Computed values

Crystal	Symmetry	Case	Functional	Result
ordered K₀.₅Na₁.₅ThP₂	No. 164	-	r2SCAN+rVV10	atomic volume 26 Å3/atom
ThCr2Si2-type KNi2Se2	I4/mmm	(001) surface, no spin	DFT-PBE	surface formation energy 0.3 J/m^2
SiC: 4H-SiC with 2 Al, 1 C and 1 N added, and 2 Si removed, in charge state −2, structure 214ebe	-	-	DFT (r2SCAN)	energy relative to the initial configuration -1.26 eV
ilmenite-type ZnGeO₃	No. 148	-	hybrid DFT (HSE06)	total magnetic moment per atom 0.0 μB per atom